Crystal & Symmetry & Method & Result \\
\hline
intermetallic CaMgIn & No. 139 & rMS-RPBEl & density of states within about 0.2 eV of the Fermi energy 0.657 states/eV per atom \\
NbCoGe (niobium cobalt germanide) & No. 129 & DFT (PBEsol) & density of states within about 0.2 eV of the Fermi energy 0.445 states/eV per atom; G$_{VRH}$ 98.89 GPa; VRH-averaged elastic modulus E 256.7 GPa; elastic stiffness c11 307.0 GPa; elastic stiffness c12 162.3 GPa; elastic stiffness c13 145.8 GPa \\